Simulation summary

[harmonic transition-state theory on rev-vdW-DF2] reaction AlH(Me-amd)* → Al(Me-amd)* + H* on Cu(111), Me-amd: N,N'-dimethylacetamidinate (remark: this method missed its lab check on barriers): log10 of the forward rate constant in s⁻¹ (200 °C) = 12.7, log10 of the forward rate constant in s⁻¹ (300 °C) = 12.9, log10 of the forward rate constant in s⁻¹ (400 °C) = 13.0, log10 of the backward rate constant in s⁻¹ (300 °C, per site at unit coverages) = 11.9
[HSE] zinc blende gallium arsenide (F-43m), Si_As–V_As center, charge -1, spin 1/2, about C1 symmetry, nucleus: Si with 4 Ga at 2.35 to 2.41 Å, part of the defect, 4.6 Å from the atom with the most spin (remark: this charge is never the stable one; the isotropic part lacks core polarization): principal ²⁹Si hyperfine value (smallest in size) = -0.54 MHz, principal ²⁹Si hyperfine value (middle in size) = 0.64 MHz, principal ²⁹Si hyperfine value (largest in size) = 0.65 MHz